First-principles data

[DFT-HSE06] B-Nb2O5 (C2/c), vanadium (V, which isn't a vacancy) on Nb's site (remark: less sure for a partly filled d or f shell; the host's gap is unsure; this method missed its lab check): transition level above valence band (0/-1) = 2.38 eV, transition level below conduction band (0/-1) = 1.70 eV, transition level above valence band (-1/-2) = 3.18 eV, transition level below conduction band (-1/-2) = 0.90 eV
[DD-RSH-CAM] InAl3As4 (P-43m), Pt on Al's site, an ordered alloy (remark: spin-orbit coupling matters here, and is left out; less sure for a partly filled d or f shell): transition level above valence band (+1/0) = 0.52 eV, transition level below conduction band (+1/0) = 1.73 eV, transition level above valence band (0/-1) = 1.02 eV, transition level below conduction band (0/-1) = 1.24 eV, transition level above valence band (-1/-2) = 1.77 eV, transition level below conduction band (-1/-2) = 0.49 eV
[DFT-HSE06] Ga7AlAs8 (F-43m), Sb on Ga's site, an ordered alloy, on the 4a site with 4 As neighbours at a mean 2.46 Å (remark: spin-orbit coupling matters here, and is left out): transition level above valence band (+2/+1) = 0.85 eV, transition level below conduction band (+2/+1) = 0.64 eV, transition level above valence band (+1/0) = 1.21 eV, transition level below conduction band (+1/0) = 0.27 eV
[HISS] β-gallium oxide (No. 12), Ca_{Ga}–Va_{O} complex, on the O site with 3 Ga neighbours at a mean 1.91 Å and the Ga site with 6 O neighbours at a mean 2.00 Å, net spin 0 μB at charge +1 and 1 μB at charge 0 (remark: one charge is never the lowest (negative U); this method missed its lab check): transition level above valence band (+1/0) = 4.13 eV, transition level below conduction band (+1/0) = 1.26 eV
[r²SCAN with HSE06 band edges] rutile TiO2 (P42/mnm), Zn on Ti's site (remark: the host's gap is unsure; the carriers probably lie mostly on the host's atoms): transition level above valence band (+1/0) = 0.34 eV, transition level below conduction band (+1/0) = 3.04 eV, transition level above valence band (0/-2) = 0.42 eV, transition level below conduction band (0/-2) = 2.96 eV
[DFT-HSE06] ferroelectric lithium tantalate (No. 161), Cu_{Ta} center (remark: less sure for a partly filled d or f shell; the host's gap is unsure; this method missed its lab check): transition level above valence band (-3/-4) = 4.61 eV, transition level below conduction band (-3/-4) = 0.81 eV
[r²SCAN+rVV10 with HSE06 band edges + a hydrogenic model with r²SCAN's band mass] tetragonal Al2SbAs (No. 115), C_{Sb} center, an ordered alloy (remark: spin-orbit coupling matters here, and is left out; this method missed its lab check): transition level above valence band (0/-1) = 0.05 eV, transition level below conduction band (0/-1) = 1.28 eV
[DD-RSH-CAM] zinc-blende ZnS (No. 216), W_{Zn} center (remark: spin-orbit coupling matters here, and is left out; less sure for a partly filled d or f shell; a charge may not be stable): transition level above valence band (+3/+2) = 0.13 eV, transition level below conduction band (+3/+2) = 3.96 eV
[rev-vdW-DF2] hafnium adatom on free-standing single-layer 1T-SnS2 (remark: depends on the cell's size; at one charge the adatom has sunk in, nearly as a split interstitial; a carrier spreads over the cell; the same atoms are lower as another defect; such values missed their lab check): transition level above valence band (0/-1) = 2.14 eV, transition level below conduction band (0/-1) = -0.66 eV, transition level relative to the vacuum level (0/-1) = -4.80 eV
[rev-vdW-DF2] substitutional Nb on the Se site in freestanding 2H-MoSe2 monolayer (remark: its spin or shape changed in this method; such values missed their lab check): transition level above valence band (0/-1) = 1.52 eV, transition level below conduction band (0/-1) = -0.03 eV, transition level relative to the vacuum level (0/-1) = -4.01 eV
[DD-r²SCAN] zircon-type ZrSiO4, H_{i} center, net spin 0 μB at charge +1 and 1 μB at charge 0 (remark: one charge is never the lowest (negative U)): transition level above valence band (+1/0) = 6.43 eV, transition level below conduction band (+1/0) = 1.25 eV
[r²SCAN with HSE06 band edges] t-zirconia, Er_{Zr} center (remark: the host's gap may be too narrow; the carriers probably lie mostly on the host's atoms; this method missed its lab check; 4f levels left out): transition level above valence band (+1/-1) = 1.38 eV, transition level below conduction band (+1/-1) = 4.33 eV